Calculated properties

CuGaSeS [I212121], (011) surface, ending in S over Ga, from the bulk band edges
functional: r2SCAN
ionisation energy: 5.36 eV

Cs3Zr7BCl20 [R-3c], (01-12) surface, ending in Cl over Cl, from the bulk band edges
functional: r2SCAN+rVV10
ionisation energy: 4.51 eV

Pr3NbO7 [Cmcm], (001) surface, ending in half a plane of PrNb over 2 O, from the bulk band edges
functional: HSE06
remark: 4f levels left out
ionisation energy: 6.23 eV

monoclinic CuNb2O6 [P21/c], (010) surface, ending in half a plane of Cu over O, O, Nb, O, O, Nb, O, O and Cu, from the bulk band edges
functional: HSE06
ionisation energy: 8.05 eV

YInTeSe [#160], (112̄0) face, outermost layer YInTeSe, subsurface YInTeSe, from the bulk band edges
functional: r2SCAN+rVV10
ionisation energy: 3.80 eV

Sr₃Hf₂O₇ [#68], (110) face, outermost layer O (out of SrO₂), subsurface SrO (out of SrO₂) and HfO, from the bulk band edges
functional: r2SCAN
ionisation energy: 5.81 eV

ordered SiTe₀.₅Se₁.₅ [#8], (401̄) face, outermost layer Se, subsurface Te, from the bulk band edges
functional: r2SCAN+rVV10
ionisation energy: 5.54 eV

Pb₂CrF₇ [#14], (011) face, outermost layer F, subsurface F, F, Cr, F, Pb and F, from the bulk band edges
functional: HSE06
ionisation energy: 8.25 eV

C₁₆H₁₂CdCl₂N₄O₂ [#15], (101̄) face, outermost layer H, subsurface H (out of CH), a half layer of C, C (out of CH), H (out of CH), a half layer of C, C (out of CH), H and C, from the bulk band edges
functional: r2SCAN+rVV10
ionisation energy: 5.52 eV

Sr₂BiV₃O₁₁ [#2], (100) face, outermost layer a half layer of O, subsurface O, a half layer of O and V, from the bulk band edges
functional: HSE06
ionisation energy: 7.93 eV

YInO3 [P63cm], (11-20) surface, ending in O over 2 O, 3 In, 2 O, O and Y6O6, from the bulk band edges
functional: HSE06
ionisation energy: 6.64 eV

stannite Cu₂CdGeTe₄, (101) face, outermost layer a half layer of Cd, subsurface Te, from the bulk band edges
functional: HSE06
ionisation energy: 5.12 eV

21R-SiC [R3m], (10-11) surface, ending in C over Si, C, Si and C, from the bulk band edges
functional: r2SCAN
ionisation energy: 5.93 eV
lab value: SiC (phase not stated): ionisation energy 6.46 eV (p-type; sum of electron affinity and band gap)

IrGa₃ [#136], (001) face, outermost layer a half layer of Ga, subsurface IrGa, from the bulk band edges
functional: HSE06
ionisation energy: 3.94 eV

ordered Mg₀.₂₅Cd₀.₇₅S [#215], (110) face, outermost layer MgCdS₂, subsurface Cd₂S₂, from the bulk band edges
functional: r2SCAN+rVV10
ionisation energy: 6.41 eV

ordered Hf₀.₅Ti₀.₅S₂ [#12], (100) face, outermost layer 2 S, subsurface HfTi, from the bulk band edges
functional: r2SCAN+rVV10
ionisation energy: 6.38 eV